Calculated properties

According to r2SCAN, a Ga atom (neighbours O at 1.84, 1.90 and 1.90 Å; H at 1.53 Å; nearest metal Ga at 3.00 Å; 1.53 Å from the defect) at interstitial H (charge -1; as H on metal; nearest metals Ga at 1.5 Å, Ga at 2.7 Å, Ga at 2.9 Å, In at 3.2 Å and Ga at 3.3 Å) in amorphous oxide of In and Ga in the atomic ratio 1:5 (remark: not checked against measurements; a learned potential made the glass; usually not the lowest form at this charge; includes a lasting rearrangement of the glass; without the cell's charged background, about 0.2 eV higher per unit of positive charge; with the core hole its sign may differ) has an initial-state contribution to the Ga 1s binding energy shift from the average over Ga atoms in the defect-free film of 0.17 eV and an initial-state Ga 1s core-level binding energy shift relative to the same atom in the defect-free structure of -0.24 eV.